Compound; Space group; Case; Method; Result
tetragonal FeAg₂GeS₄; I-4; -; r2SCAN meta-GGA; "Ag RMS displacement per axis at 298 K 0.168 Å; Fe RMS displacement per axis at 298 K 0.112 Å; Ge RMS displacement per axis at 298 K 0.100 Å; S RMS displacement per axis at 298 K 0.116 Å"
rhombohedral Bi₃AsTe₆; R3m; mobile holes (h⁺); HSE06 + SOC; "thermoelectric power at 900 K and a carrier density of 1e+18 cm⁻³ -9 μV/K; thermoelectric power at 900 K and a carrier density of 1e+19 cm⁻³ 17 μV/K; thermoelectric power at 900 K and a carrier density of 1e+20 cm⁻³ 147 μV/K; thermoelectric power at 900 K and a carrier density of 1e+21 cm⁻³ 92 μV/K"
AgCuCdSnSe4; I-4; -; r2SCAN+rVV10; "Ag RMS displacement per axis at 298 K 0.187 Å; Cu RMS displacement per axis at 298 K 0.156 Å; Cd RMS displacement per axis at 298 K 0.151 Å; Sn RMS displacement per axis at 298 K 0.115 Å; Se RMS displacement per axis at 298 K 0.129 Å"
hexagonal GaNa₃K₆Sb₄; P6₃/mmc; K-on-Na antisite, at the defect's most favorable μ limit; r2SCAN+rVV10 with HSE06 band edges; defect formation energy ΔH_D,q (q = -2, E_F = E_V) 3.08 eV
orthorhombic RuTaP; Pnma; -; r2SCAN meta-GGA; "lowest bulk plasmon energy 22.46 eV; width of the photon-energy range with hyperbolic dispersion 0.00 eV"
tetragonal Zn₉Ir₂Ca; I4₁/amd; 193Ir Mössbauer spectrum; r2SCAN meta-GGA; "QS(Ir) 2.34 mm/s; zz component of the Ir electric-field-gradient tensor in its principal axis system 13.8 ×10²¹ V/m²; η_Q(Ir) 0.79"
BaAg2SnSe4; I222; -; r2SCAN+rVV10; "Ag RMS displacement per axis at 0 K 0.056 Å; Ba RMS displacement per axis at 0 K 0.044 Å; Sn RMS displacement per axis at 0 K 0.040 Å; Se RMS displacement per axis at 0 K 0.047 Å"
orthorhombic RhNi₃Fe₂; Cmmm; -; r2SCAN + SOC; "orbital magnetic moment of iron with spins along c 0.058 μ_B; orbital magnetic moment of rhodium with spins along c 0.056 μ_B; m_orb(Fe) for M ∥ b 0.052 μ_B; m_orb(Rh) for M ∥ b 0.054 μ_B"